Computed values

[r2SCAN+rVV10] C₁₂H₅Cl₂F₄Hg₂NO₂ (#4): N 2p electron count per atom (filled states) = 1.9, normalized first moment of the occupied N 2p projected density of states about the VBM = -7.55 eV, H 1s electron count per atom (filled states) = 0.7, normalized first moment of the occupied H 1s projected density of states about the VBM = -5.35 eV, Hg 5d electron count per atom (filled states) = 9.8, normalized first moment of the occupied Hg 5d projected density of states about the VBM = -5.37 eV
[DFT (r2SCAN)] La₂Rh₂Cu (#71): Cu 3d electron count per atom (filled states) = 9.7, normalized first moment of the occupied Cu 3d projected density of states about EF = -2.92 eV
[DFT (r2SCAN)] SrCa2CdF8 (Pmmm): Cd 4d electron count per atom (filled states) = 10, normalized first moment of the occupied Cd 4d projected density of states about the VBM = -4.51 eV, F 2p electron count per atom (filled states) = 5.8, normalized first moment of the occupied F 2p projected density of states about the VBM = -1.32 eV
[DFT (r2SCAN)] Au₇Zn₅ (#12): Au 5d electron count per atom (filled states) = 9.8, normalized first moment of the occupied Au 5d projected density of states about EF = -4.92 eV, Zn 3d electron count per atom (filled states) = 10, normalized first moment of the occupied Zn 3d projected density of states about EF = -7.81 eV
[DFT (r2SCAN)] VPt₉Ga₂ (#123): V 3d electron count per atom (filled states) = 3.7, normalized first moment of the occupied V 3d projected density of states about EF = -2.42 eV, Pt 5d electron count per atom (filled states) = 8.9, normalized first moment of the occupied Pt 5d projected density of states about EF = -3.65 eV, Ga 4s electron count per atom (filled states) = 1.3, normalized first moment of the occupied Ga 4s projected density of states about EF = -6.99 eV
[r2SCAN+U] Sr₂NiTiO₆ (#225): Ni 3d electron count per atom (filled states) = 7.9, normalized first moment of the occupied Ni 3d projected density of states about the VBM = -4.42 eV, Ti 3d electron count per atom (filled states) = 2.0, normalized first moment of the occupied Ti 3d projected density of states about the VBM = -3.47 eV, O 2p electron count per atom (filled states) = 5.0, normalized first moment of the occupied O 2p projected density of states about the VBM = -2.41 eV
[DFT (r2SCAN)] DyPdSn (Pnma): Sn 5p electron count per atom (filled states) = 3.0, normalized first moment of the occupied Sn 5p projected density of states about EF = -2.64 eV
[DFT (r2SCAN)] Ba₂AgRuO₆ (#59): Ag 4d electron count per atom (filled states) = 9.5, normalized first moment of the occupied Ag 4d projected density of states about EF = -3.16 eV, Ba 5p electron count per atom (filled states) = 5.9, normalized first moment of the occupied Ba 5p projected density of states about EF = -11.37 eV, Ru 4d electron count per atom (filled states) = 5.4, normalized first moment of the occupied Ru 4d projected density of states about EF = -5.03 eV
[r2SCAN+rVV10] ZrTa₂Se₆ (#12): Zr 4d electron count per atom (filled states) = 2.8, Ta 5d electron count per atom (filled states) = 3.8, Se 4p electron count per atom (filled states) = 4.4, normalized first moment of the occupied Se 4p projected density of states about EF = -3.59 eV
[DFT (r2SCAN)] BaCaPtSi₃ (#69): Ba 5p electron count per atom (filled states) = 6.0, normalized first moment of the occupied Ba 5p projected density of states about EF = -13.17 eV, Pt 5d electron count per atom (filled states) = 9.2, normalized first moment of the occupied Pt 5d projected density of states about EF = -3.40 eV, Si 3p electron count per atom (filled states) = 3.3, normalized first moment of the occupied Si 3p projected density of states about EF = -2.99 eV
[DFT (r2SCAN)] Sr₃Lu₄O₉ (#155): Lu 5d electron count per atom (filled states) = 1.3, normalized first moment of the occupied Lu 5d projected density of states about the VBM = -2.41 eV, Lu 4f electron count per atom (filled states) = 14, normalized first moment of the occupied Lu 4f projected density of states about the VBM = -1.61 eV, O 2p electron count per atom (filled states) = 5.1, normalized first moment of the occupied O 2p projected density of states about the VBM = -1.81 eV
[DFT (r2SCAN)] Ag₂GeO₃ (#19): O 2p electron count per atom (filled states) = 5.0, normalized first moment of the occupied O 2p projected density of states about the VBM = -4.02 eV
[DFT (r2SCAN)] HfPd₂Cu (#123): Hf 5d electron count per atom (filled states) = 2.9, normalized first moment of the occupied Hf 5d projected density of states about EF = -3.36 eV, Pd 4d electron count per atom (filled states) = 9.2, normalized first moment of the occupied Pd 4d projected density of states about EF = -3.88 eV, Cu 3d electron count per atom (filled states) = 9.8, normalized first moment of the occupied Cu 3d projected density of states about EF = -2.80 eV
[r2SCAN+U] Sr₃CaMn₂FeO₁₀ (#107): Mn 3d electron count per atom (filled states) = 4.8, normalized first moment of the occupied Mn 3d projected density of states about EF = -4.36 eV, Fe 3d electron count per atom (filled states) = 5.6, normalized first moment of the occupied Fe 3d projected density of states about EF = -5.95 eV, O 2p electron count per atom (filled states) = 5.1, normalized first moment of the occupied O 2p projected density of states about EF = -2.56 eV
[r2SCAN+rVV10] Ba2InPaS6 (P21/c): Ba 5p electron count per atom (filled states) = 6.0, normalized first moment of the occupied Ba 5p projected density of states about the VBM = -11.75 eV, In 5s electron count per atom (filled states) = 0.9, normalized first moment of the occupied In 5s projected density of states about the VBM = -6.25 eV, In 5p electron count per atom (filled states) = 1.6, Pa 6d electron count per atom (filled states) = 2.9
[r2SCAN+rVV10] AgGe2Te4 (P-42m): Ag 4d electron count per atom (filled states) = 9.8, normalized first moment of the occupied Ag 4d projected density of states about EF = -4.65 eV, Ge 4s electron count per atom (filled states) = 1.6, normalized first moment of the occupied Ge 4s projected density of states about EF = -9.29 eV, Ge 4p electron count per atom (filled states) = 2.4, Te 5s electron count per atom (filled states) = 1.8
[DFT (r2SCAN)] Bi₂MgHfO₆ (#14): Bi 6s electron count per atom (filled states) = 1.8, normalized first moment of the occupied Bi 6s projected density of states about the VBM = -8.10 eV, Bi 6p electron count per atom (filled states) = 1.3, normalized first moment of the occupied Bi 6p projected density of states about the VBM = -3.84 eV, Hf 5d electron count per atom (filled states) = 1.7, normalized first moment of the occupied Hf 5d projected density of states about the VBM = -3.65 eV
[r2SCAN+U] MnV3O8 (C2): Mn 3d electron count per atom (filled states) = 5.1, normalized first moment of the occupied Mn 3d projected density of states about the VBM = -2.97 eV, V 3d electron count per atom (filled states) = 2.9, normalized first moment of the occupied V 3d projected density of states about the VBM = -5.02 eV, O 2p electron count per atom (filled states) = 4.8, normalized first moment of the occupied O 2p projected density of states about the VBM = -4.34 eV
[DFT (r2SCAN)] DyPdSb (#186): Dy 5d electron count per atom (filled states) = 2.1, normalized first moment of the occupied Dy 5d projected density of states about EF = -3.28 eV, Pd 4d electron count per atom (filled states) = 9.3, normalized first moment of the occupied Pd 4d projected density of states about EF = -3.88 eV, Sb 5s electron count per atom (filled states) = 1.5, normalized first moment of the occupied Sb 5s projected density of states about EF = -10.60 eV
[DFT (r2SCAN)] Sn₂GeF₆ (#2): Sn 5s electron count per atom (filled states) = 1.7, normalized first moment of the occupied Sn 5s projected density of states about the VBM = -3.28 eV, Sn 5p electron count per atom (filled states) = 0.9, normalized first moment of the occupied Sn 5p projected density of states about the VBM = -3.44 eV, Ge 4s electron count per atom (filled states) = 1.6, normalized first moment of the occupied Ge 4s projected density of states about the VBM = -4.28 eV
[DFT (r2SCAN)] Y₃Rh₂Sn₃ (#189): Sn 5p electron count per atom (filled states) = 2.7, normalized first moment of the occupied Sn 5p projected density of states about EF = -2.54 eV
[r2SCAN+U] Ac₄Co₃FeO₁₂ (#2): Ac 5f electron count per atom (filled states) = 0.4, normalized first moment of the occupied Ac 5f projected density of states about the VBM = -3.15 eV, O 2p electron count per atom (filled states) = 4.9, normalized first moment of the occupied O 2p projected density of states about the VBM = -3.06 eV
[DFT (r2SCAN)] CeCoSi (#129): Si 3p electron count per atom (filled states) = 2.9, normalized first moment of the occupied Si 3p projected density of states about EF = -2.97 eV
[DFT (r2SCAN)] Ti4SnC2Te (P-6m2): Ti 3d electron count per atom (filled states) = 2.9, normalized first moment of the occupied Ti 3d projected density of states about EF = -2.61 eV, Sn 5s electron count per atom (filled states) = 1.5, normalized first moment of the occupied Sn 5s projected density of states about EF = -7.65 eV, Sn 5p electron count per atom (filled states) = 2.9, normalized first moment of the occupied Sn 5p projected density of states about EF = -3.27 eV
[r2SCAN+rVV10] RbBiPo2 (R-3m): Rb 4p electron count per atom (filled states) = 6.0, normalized first moment of the occupied Rb 4p projected density of states about the VBM = -11.21 eV, Bi 6s electron count per atom (filled states) = 2.0, normalized first moment of the occupied Bi 6s projected density of states about the VBM = -10.15 eV, Bi 6p electron count per atom (filled states) = 2.6, normalized first moment of the occupied Bi 6p projected density of states about the VBM = -2.60 eV
[DFT (r2SCAN)] Ba₅Ga₅As (#187): Ba 5p electron count per atom (filled states) = 5.9, normalized first moment of the occupied Ba 5p projected density of states about EF = -14.52 eV, Ga 4s electron count per atom (filled states) = 1.2, normalized first moment of the occupied Ga 4s projected density of states about EF = -6.13 eV, Ga 4p electron count per atom (filled states) = 2.6, As 4s electron count per atom (filled states) = 1.8
[DFT (r2SCAN)] CaLaPdGe₂ (#12): La 5d electron count per atom (filled states) = 2.0, normalized first moment of the occupied La 5d projected density of states about EF = -2.25 eV, La 4f electron count per atom (filled states) = 0.2, normalized first moment of the occupied La 4f projected density of states about EF = -1.54 eV, Pd 4d electron count per atom (filled states) = 9.3, normalized first moment of the occupied Pd 4d projected density of states about EF = -3.14 eV
[r2SCAN+rVV10] CsTlGeI4 (I4mm): Cs 5p electron count per atom (filled states) = 6.0, normalized first moment of the occupied Cs 5p projected density of states about the VBM = -8.36 eV, Tl 6s electron count per atom (filled states) = 2.0, normalized first moment of the occupied Tl 6s projected density of states about the VBM = -5.28 eV, Tl 6p electron count per atom (filled states) = 0.8, Ge 4s electron count per atom (filled states) = 1.9
[DFT (r2SCAN)] Eu2AuGe3 (Fmmm): Eu 5d electron count per atom (filled states) = 1.6, normalized first moment of the occupied Eu 5d projected density of states about EF = -3.22 eV, Eu 4f electron count per atom (filled states) = 6.8, normalized first moment of the occupied Eu 4f projected density of states about EF = -0.31 eV, Au 5d electron count per atom (filled states) = 9.5, normalized first moment of the occupied Au 5d projected density of states about EF = -5.39 eV
[DFT (r2SCAN)] La₄RuGa (#15): La 5d electron count per atom (filled states) = 2.2, normalized first moment of the occupied La 5d projected density of states about EF = -1.48 eV, La 4f electron count per atom (filled states) = 0.2, normalized first moment of the occupied La 4f projected density of states about EF = -1.29 eV, Ru 4d electron count per atom (filled states) = 7.3, normalized first moment of the occupied Ru 4d projected density of states about EF = -2.13 eV
[DFT (r2SCAN)] Mg₁₄NbZn (#38): Nb 4d electron count per atom (filled states) = 5.2, normalized first moment of the occupied Nb 4d projected density of states about EF = -1.33 eV, Zn 3d electron count per atom (filled states) = 10, normalized first moment of the occupied Zn 3d projected density of states about EF = -7.26 eV
[r2SCAN+rVV10] C₁₀H₆CoN₆NaO₈ (#2): N 2p electron count per atom (filled states) = 3.1, normalized first moment of the occupied N 2p projected density of states about the VBM = -5.28 eV, H 1s electron count per atom (filled states) = 0.7, normalized first moment of the occupied H 1s projected density of states about the VBM = -6.10 eV